First-principles data

Na/InAs(110) (single adatom, bare surface)
functional: r²SCAN+rVV10
shortest distance to an As atom at the transition state of the lowest-barrier hop: 2.91 Å
saddle-point height over the outermost atom of the clean surface, lowest-energy hopping path: 0.57 Å
Bader partial charge at the lowest-barrier hop's transition state: 0.86 e
size of the adatom's Hirshfeld spin moment at the activated state of the easiest hop: 0.04 μ_B